DFT results

Compound & Case & Method & Remark & Result \\
\hline
α-cristobalite SiO2(101) with 4.9 single silanols per nm² & reaction O-H* + SiH4 → O-SiH3* + H2 (first ligand exchange), 1.63 nm² cell & ωB97M-V//r2SCAN+rVV10 & not checked against measurements & ΔE$_{ads}$ before reaction (negative if bound) -0.24 eV; energy of reaction between isolated reactants and isolated products -0.88 eV; reaction energy to the adsorbed product state, referenced to the separated reactants, before desorption -0.94 eV; desorption energy of the gaseous product 0.06 eV \\
2×1-reconstructed Si(001), otherwise Cl-terminated & reaction GeCl2(g) → GeCl2* (addition to dangling bonds; the Ge atom bridges the two sites) at the two atoms of one dimer (bare Ge and bare Ge), A = 2.36 nm² per surface cell & RPBE//r2SCAN+rVV10 & not checked against measurements; one of the step's bonds has already formed & ΔE$_{ads}$ before reaction (negative if bound) 0.02 eV \\
fluorinated m-HfO$_{2}$($\bar{1}$11) with 18.3 F/nm² & ligand transfer F* + Al(C2H5)3 → C2H5* + AlF(C2H5)2, which hands C2H5 to a top Hf atom (originally bonded to 5 F and 3 O), surface area of 1.31 nm² per cell & HSE06-D3(BJ)//r2SCAN+rVV10 & not checked against measurements; the starting site has a lower form; the surface is metastable, as it has a lower form & adsorption energy of the reactant in the initial state, negative when bound -1.08 eV; E$_{rxn}$, isolated reactants to isolated products 0.06 eV; reaction energy to the adsorbed products, referenced to the separated reactants, excluding desorption -1.80 eV; product desorption energy 1.87 eV \\
otherwise H-covered Si(001)-2×1 & reaction GeCl4(g) → GeCl3* + Cl* (dissociative adsorption) at the two atoms of one dimer (bare Si and bare Si), 2.36 nm² cell & rev-vdW-DF2//r2SCAN+rVV10 & not checked against measurements & ΔE$_{ads}$ before reaction (negative if bound) -0.41 eV; reaction energy relative to the separated reactants -3.15 eV \\
β-Si$_{3}$N$_{4}$(0001) with 6.0 surface NH$_{2}$ and 6.0 surface NH species per square nanometre & reaction N-AlEt2* + NH3 → N-AlEt(NH2)* + C2H6 (co-reactant's ligand exchange; following N-H* + AlEt3 → N-AlEt2* + C2H6; the grafted Al is bonded to one N and two NH2 of the surface), A = 1.50 nm² per surface cell & rev-vdW-DF2//r2SCAN+rVV10 & not checked against measurements & ΔE$_{ads}$ before reaction (negative if bound) -0.31 eV; energy of reaction between isolated reactants and isolated products -0.97 eV; E$_{rxn}$ at the most stable site found (separated products vs. separated reactants) -1.21 eV; reaction energy to the adsorbed product state, referenced to the separated reactants, before desorption -1.18 eV; desorption energy of the gaseous product 0.21 eV \\
clean Ge(111)-2×2 with adatoms & reaction SiHCl3(g) → SiHCl2* + Cl* (dissociative adsorption; SiHCl2 goes to the Ge adatom and Cl to the Ge rest atom) at an adatom and the nearest rest atom (bare Ge and bare Ge), 1.66 nm² cell & r2SCAN+rVV10 & not checked against measurements & ΔE$_{ads}$ before reaction (negative if bound) -0.46 eV; reaction energy relative to the separated reactants -0.81 eV \\
GaN(0001), with OH on three in four of the top Ga atoms and H2O on the rest & reaction O-H* + HfCl4 → O-HfCl3* + HCl (first ligand exchange), A = 1.05 nm² per surface cell & RPBE//r2SCAN+rVV10 & not checked against measurements; other bonds change too; the polar slab has an unscreened field & ΔE$_{ads}$ before reaction (negative if bound) -0.14 eV; energy of reaction between isolated reactants and isolated products -0.17 eV; reaction energy to the adsorbed product state, referenced to the separated reactants, before desorption -0.16 eV; desorption energy of the gaseous product -0.01 eV \\
hydroxylated (110) face of rutile SnO$_{2}$ with 4.7 terminal OH and 4.7 bridging OH per nm² & reaction O-H* + HfCl4 → O-HfCl3* + HCl (first ligand exchange), A = 1.29 nm² per surface cell & r2SCAN+rVV10 & not checked against measurements; a more strongly bound state lies off this path; sensitive to the slab's thickness & ΔE$_{ads}$ before reaction (negative if bound) -1.76 eV \\